When a Zn atom (bonded to 4 O; 3.64 Å from the defect) at an O vacancy holding one H (charge -1; as H on metal; the missing O was bonded to 1 Ga and 2 Zn; nearest metals Ga at 1.9 Å, Zn at 2.0 Å, Zn at 2.5 Å, Zn at 3.5 Å and Zn at 3.6 Å) in amorphous InGaZnO_x (In/Ga/Zn molar ratio 1/1/4) is calculated with LAK on r²SCAN geometries (remark: such values missed their lab check; a learned potential made the glass; metals trap two of the electrons, and in HSE06 such forms are almost never as stable as charge +1; includes a lasting rearrangement of the glass), the quadrupole coupling C_Q of ⁶⁷Zn is -9.8 MHz.
When the gas-phase protolysis RhCl(CO)2 + CH3CH(CH3)OH → Rh(CH3CH(CH3)O)(CO)2 + HCl is calculated with transition-state theory with Eckart tunneling on CCSD(T)//ωB97X-D3(BJ) (remark: the same calculation in ωB97M-V missed its lab check on rates; its basis overbinds saddles with such heavy atoms, so the barrier is probably too low), the log10 of the rate constant in cm³ molecule⁻¹ s⁻¹ (100 °C, high-pressure limit) is -19.1, the log10 of the rate constant in cm³ molecule⁻¹ s⁻¹ (200 °C, high-pressure limit) is -18.5, the log10 of the rate constant in cm³ molecule⁻¹ s⁻¹ (300 °C, high-pressure limit) is -18.0 and the log10 of the rate constant in cm³ molecule⁻¹ s⁻¹ (400 °C, high-pressure limit) is -17.7.